Simulation summary

[r2SCAN+rVV10] SrLa4Te6 (Cmcm): density of states at the Fermi energy including spin-orbit interaction = 0.36 per eV per atom
[r2SCAN] BaPdPtGa (R3m): density of states at the Fermi energy including spin-orbit interaction = 0.46 per eV per atom
[r2SCAN] V12MnSn3 (Pmmm): density of states at the Fermi energy including spin-orbit interaction = 0.84 per eV per atom
[r2SCAN] LaPtGa2Ge (I4mm): density of states at the Fermi energy including spin-orbit interaction = 0.27 per eV per atom